DFT results

We ran r2SCAN+U on trigonal O6 Pu2 Tl1 [P312, No. 149] and found that its atomic volume is 14.8 Å3/atom.
We ran r2SCAN on triclinic Cu1 F6 K3 [P-1, No. 2] and found that its average Bader volume of K is 19.5 Å^3, its average Bader volume of Cu is 7.0 Å^3 and its average Bader volume of F is 15.7 Å^3.
When monoclinic La1 O6 Ru1 Sr2 [C2/m, No. 12] is calculated with r2SCAN, the average Bader volume of Sr is 17.3 Å^3, the average Bader volume of La is 17.8 Å^3, the average Bader volume of Ru is 9.8 Å^3 and the average Bader volume of O is 14.2 Å^3.
When cubic Ag1 Cr4 Mn1 Se8 [F-43m, No. 216] is calculated with HSE06, the calculated band gap in one spin channel is 2.51 eV.
When ScInGe [Cmcm] is calculated with r2SCAN, the real permittivity ε′ at 633 nm is 2.5 and the imaginary part of the dielectric constant at a wavelength of 633 nm is 25.
When cubic Ba1 Bi4 In1 [F-43m, No. 216] is calculated with r2SCAN+rVV10, the DOS at the Fermi level is 0.41 per eV per atom.
When La2Pd4Pt2Si [I4/mmm] is calculated with r2SCAN, the absolute value of eQV_zz/h at the palladium nucleus is 136 MHz, the max. NQR freq. (Pd) is 39.8 MHz, the V_zz(Si) is -1.53 ×10²¹ V/m² and the η_Q(Si) is 0.00.
When monoclinic Au2 Ba3 Zn4 [C2/m, No. 12] is calculated with r2SCAN, the C11 is 48.2 GPa, the C12 is 33.6 GPa, the C13 is 31.1 GPa, the C22 is 64.7 GPa, the C23 is 34.5 GPa and the C33 is 52.9 GPa.